Simulation summary

hexagonal Ti<sub>2</sub>AlN (No. 194), vacancy-mediated cadmium diffusion, substituting for Al, as a complex with a vacant Al site; r²SCAN; magnetic moment of Cd (at the transition state) 0 μB; relaxation volume (at the transition state) 7.1 Å³; shortest Cd-Ti distance (at the transition state) 2.85 Å; shortest Cd-Al distance (at the transition state) 2.98 Å